Computed values

[optB88-vdW] trigonal VMoS2Se2 (P3m1): net magnetic moment μ = 0.1 Bohr magnetons per atom
[HSE06@PBE] KLiNb2O6 (R3m), -1.6% biaxial strain in the (0001) plane: calculated electronic band gap = 3.9 eV
[rev-vdW-DF2] hexagonal boron phosphide (P-6m2), -2% (0001) biaxial strain (remark: doubtful): elastic strain energy = 21.87 meV atom⁻¹
[GW (G0W0 from PBE)] monoclinic WMo3S6Se2 (Pm), ε_[010] = -0.5%, uniaxial: calculated lowest direct band-gap energy E_dir = 1.867 eV